First-principles data

baddeleyite-type hafnium oxide, hafnium-site rhodium, charge state +1, total spin 1, approximate point group C1 by r2SCAN on HSE06 geometries -> N↑ − N↓ summed over all Hf atoms 0.00 electrons, N↑ − N↓ summed over all O atoms 0.91 electrons, N↑ − N↓ summed over all Rh atoms 1.08 electrons
transition state of the gas-phase protolysis Rh(cod)Cp + HBr → Rh(cod)Br + CpH, singlet path; cod: 1,5-cyclooctadiene by ωB97X-D3(BJ) -> Rh···C separation in the bond undergoing cleavage 2.22 angstrom, Mayer bond order for the Rh-C bond being cleaved 1.87, H···Br separation in the bond undergoing cleavage 1.97 angstrom, Mayer bond order for the H-Br bond being cleaved 0.37, length of the developing rhodium–bromine bond 3.75 angstrom, Mayer bond order (MBO) of the Rh–Br bond being formed 0.10
HfC (Fm-3m), Co migration by the vacancy mechanism, on C's site, paired with a vacancy of C, rich limits set by the pure elements or spontaneous vacancies, ignoring other compounds by r2SCAN meta-GGA (remark: this method missed its lab check; a lower path may be missing; diffusion in real samples may be far faster) -> diffusion activation energy at the equilibrium vacancy concentration under Hf-rich conditions 2.56 eV, diffusion activation energy at the equilibrium vacancy concentration under C-rich conditions 4.00 eV
diniobium nitride (Nb2N) (P-31m), migration of the rhodium interstitial by r2SCAN meta-GGA -> QB(Rh, TS) from Bader charge analysis -1.10 e, m_Rh at the TS 0 μB, transition-state relaxation volume 16.2 Å^3, shortest Rh–Nb separation in the transition-state geometry 2.21 angstrom, shortest Rh–N separation in the transition-state geometry 2.76 angstrom
zirconium silicate (ZrSiO4) (I4_1/amd), pair made of hydrogen at an interstitial site and an oxygen-site vacancy, charge -2, spin 1/2, about C1 symmetry, nucleus: O with 1 Si at 1.72 Å and 2 Zr at 2.11 to 2.23 Å, 3.81 Å from the atom with the most spin by HSE06 hybrid DFT (remark: the sign means little, as η is near 1) -> ¹⁷O quadrupole coupling constant -2.73 MHz, η 0.97
a-InGaZnO (In:Ga:Zn = 1:4:1), H atom (neighbours Ga at 1.57 Å (which has 3 O), Ga at 1.81 Å (4 O); nearest O at 2.25 and 2.31 Å) at interstitial H (charge -1; as H on metal; nearest metals Ga at 1.6 Å, Ga at 1.8 Å, Zn at 2.8 Å, Ga at 3.1 Å and In at 3.2 Å) by r2SCAN meta-GGA (remark: such values missed their lab check, which had only other elements; a learned potential made the glass; usually not the lowest form at this charge) -> nuclear quadrupole coupling constant C_Q of ²H 0.088 MHz, quadrupole asymmetry parameter η 0.23
O-covered Mo(110) (0.50 ML, threefold sites, 2×1), C atom (in C12H30HfN3; bonded to 3 H and C; one of 6 alike) of reacted Hf(NEt2)4 (split into C12H30HfN3 (on O) and C4H10N (on Mo)), 0.55 nm⁻² coverage by r2SCAN ΔSCF on r2SCAN+rVV10 geometries (remark: not checked against measurements; other products may be lower) -> core-level C 1s binding-energy shift (relative to C bonded to 3 H and C in gaseous Hf(NEt2)4, after adding the adsorbate-free surface's work function) -0.37 eV, initial-state part of the C 1s shift (relative to C bonded to 3 H and C in gaseous Hf(NEt2)4, after adding the adsorbate-free surface's work function) 1.11 eV, final-state (screening) part of the C 1s shift (relative to C bonded to 3 H and C in gaseous Hf(NEt2)4, after adding the adsorbate-free surface's work function) -1.48 eV
zirconia (ZrO2) (P2_1/c), monoclinic baddeleyite phase, a < b < c, β = 99°, [100] tension, all other stress components relaxed by RPBE -> true tensile stress at 6.2% strain 12.0 GPa
AlN(0001), with NH2 on three in four of the top Al atoms and NH3 on the rest, then modified (NH2 replaced by F: 1.0 per nm²), recoil ejection of F from the surface, kick along the outward normal to the F atom, which has 1 F-Al bond to the surface and lies 0.80 Å below the highest atom, 1.00 nm² cell at 0 K, one trajectory after a recoil of 9.106 eV by r2SCAN molecular dynamics -> ΔPE at 47.51 fs 5.15 eV, ΔPE at 54.99 fs 5.39 eV
GaN (0001) slab carrying 0.75 F per top Ga plus 1.0 adsorbed HF per nm², removal of one surface atom as GaF3(g), 1.05 nm² supercell by HSE06//r2SCAN+rVV10 (remark: not checked against measurements; an upper bound; the polar slab has an unscreened field) -> removal energy at the easiest site found, with any ligands taken from the surface 4.91 eV
α-cristobalite SiO2(101) with 4.9 single silanols per nm², reaction Al-O-H* + TiCl4 → Al-O-TiCl3* + HCl (next cycle's ligand exchange; following O-H* + AlMe3 → O-AlMe2* + CH4 and then O-AlMe2* + H2O → O-AlMe(OH)* + CH4 and then O-AlMe(OH)* + H2O → O-Al(OH)2* + CH4; the grafted Al is bonded to one O and one OH of the surface), 1.63 nm² cell by HSE06-D3(BJ)//r2SCAN+rVV10 (remark: r2SCAN+rVV10 missed its lab check on barriers; the starting surface has a lower form) -> energy barrier relative to the adsorbed reactants 0.75 eV, TS energy relative to isolated reactants -0.44 eV, activation barrier for the reverse reaction, starting from the adsorbed products 0.43 eV, overall activation energy (maximum energy increase from any state to any later state, including desorption) 0.75 eV
gas-phase abstraction Ti(CH3CH(CH3)O)4 + OH → Ti(CH3CH(CH3)O)3(CH3C(CH3)O) + H2O by ωB97X-D3(BJ) -> Hirshfeld charge of Ti in the first product 0.59 e, length of the new oxygen–hydrogen bond in the second reaction product 0.96 angstrom, Mayer bond order of the new O-H bond in the second product 1.00, Hirshfeld charge on O in the second product -0.33 e
gallium aluminum phosphide GaAl3P4 (P-43m), gallium-site barium, alloy with an ordered atomic arrangement by r2SCAN meta-GGA -> Q_Bader(Ba), q = 0 1.31 e, Q_Bader(Ba), q = -1 1.30 e
a-InGaZnO (In:Ga:Zn = 3:1:1), O atom (neighbours Ga at 1.90 Å (which has 4 O), Zn at 2.01 Å (4 O), In at 2.17 Å (5 O), In at 2.28 Å (6 O)), undefected host, quenched structure no. 6 by r2SCAN ΔSCF (remark: not checked against measurements; a learned potential made the glass) -> O 1s core-level shift (CLS) from the mean O binding energy in the pristine film 0.46 eV
amorphous ternary oxide containing indium and zinc in a mole ratio of 1 to 5, O atom (bonded to 2 In and 2 Zn; 3.74 Å from the defect) at interstitial H (charge -1; as H on metal; nearest metals Zn at 1.7 Å, In at 1.9 Å, Zn at 2.7 Å, Zn at 2.8 Å and Zn at 3.0 Å) by HSE06 on r2SCAN geometries (remark: such values missed their lab check; a learned potential made the glass; usually not the lowest form at this charge; includes a lasting rearrangement of the glass) -> ¹⁷O quadrupole coupling constant (C_Q) -3.00 MHz
CuCl(110), reaction Cu(SMe2)* + Cl* → Cu vacancy + CuCl(SMe2)(g) at a top Cu atom (originally bonded to 3 Cl), 1.60 nm² supercell by HSE06-D3(BJ)//r2SCAN+rVV10 (remark: not checked against measurements; the whole slab distorted, so it may not be the real surface) -> desorption energy of the volatile etch product 2.14 eV